First-principles data

α-cristobalite SiO2(101) with 4.9 Si-H per nm², etch step (*O)3SiH + HF(g) → (*O)2SiHF + *OH (HF breaking the Si-O back bond), computational cell spanning 1.63 nm² in the surface plane; HSE06-D3(BJ)//r2SCAN+rVV10 with a CCSD(T) cluster correction (remark: not checked against measurements); adsorption energy ΔE_ads of the unreacted species (more negative = more strongly bound) -0.26 eV; reaction energy from separated reactants to product 0.14 eV
chlorine-passivated Ge(100)-2×1 surface with one chlorine atom on each dimer atom, etch step (*Ge)2(*GeCl)GeCl + MeOH(g) → (*Ge)2(*GeCl)Ge(OCH3) + HCl(g) (MeOH replacing Cl), computational cell spanning 1.28 nm² in the surface plane; RPBE//r2SCAN+rVV10 (remark: not checked against measurements); adsorption energy ΔE_ads of the unreacted species (more negative = more strongly bound) 0.39 eV; relative energy of the separated products (separated reactants = 0) 0.57 eV; ΔE (separated reactants → adsorbed products) 0.68 eV; desorption energy E_des of the volatile product -0.10 eV
H-passivated Si(100)-(2×1), each dimer atom bonded to one H, reaction Si-H* + SiPh(OMe)3 → Si-SiPh(OMe)2* + MeOH (ligand exchange on a hydrogen-ended surface), cell cross-section 1.18 nm² parallel to the surface; ωB97M-V//r2SCAN+rVV10 (remark: not checked against measurements); E_ads of the unreacted molecule (negative = bound) -0.64 eV; reaction energy after desorption of the gaseous product, relative to the separated reactants 0.53 eV; ΔE_rxn from the separated reactants to the adsorbed products, prior to desorption 0.17 eV; desorption energy E_des (gaseous product) 0.35 eV
clean Si0.5Ge0.5(001)-(2×1) with a_in-plane = a_Si (ε = −2.0%), reaction SiH4(g) → SiH3* + H* (dissociative adsorption) at the two atoms of one dimer (bare Si and bare Si), cell cross-section 2.36 nm² parallel to the surface; RPBE//r2SCAN+rVV10 (remark: not checked against measurements; one random arrangement of the alloy); E_ads of the unreacted molecule (negative = bound) 0.15 eV; reaction energy relative to the separated reactants -1.56 eV
CuCl(110) facet, ligand transfer Cl* + CF3COOH → CF3COO* + HCl, which hands CF3COO to a top Cu atom (originally bonded to 3 Cl), simulation cell with a 1.60 nm² cross-section parallel to the surface; r2SCAN+rVV10 (remark: not checked against measurements; the whole slab distorted, so it may not be the real surface); adsorption energy E_ads prior to reaction, with negative values for exothermic adsorption -0.68 eV; reaction energy from the separated reactants to the separated products, in the surface's lowest form found 0.46 eV
hydroxylated α-Al2O3(0001), with 15.3 bridging OH per nm², reaction O-AlEt2* + H2O → O-AlEt(OH)* + C2H6 (co-reactant's ligand exchange; following O-H* + AlEt3 → O-AlEt2* + C2H6; the grafted Al is bonded to one O and one OH of the surface), 1.37 nm² cell; r2SCAN+rVV10 (remark: not checked against measurements); E_ads of the unreacted molecule (negative = bound) -0.70 eV; reaction energy after desorption of the gaseous product, relative to the separated reactants -1.81 eV; ΔE_rxn from the separated reactants to the adsorbed products, prior to desorption -2.11 eV; desorption energy E_des (gaseous product) 0.30 eV
GaN(0001), with NH2 on three in four of the top Ga atoms and NH3 on the rest, etch step *Ga + *NH2 + HF(g) → *Ga-F + NH3(g) (HF turning NH2 into NH3), 1.05 nm² cell; r2SCAN+rVV10 (remark: not checked against measurements; the polar slab has an unscreened field); adsorption energy E_ads prior to reaction, with negative values for exothermic adsorption -0.53 eV; ΔE_r from isolated reactants to desorbed products -1.29 eV; E_rxn at the best site found, isolated reactants to isolated products -1.29 eV; ΔE_rxn (separated reactants → adsorbed products, before desorption) -0.21 eV